- orthorhombic Mg<sub>5</sub>Zn (No. 51): r²SCAN cell volume per atom 21 Å³/atom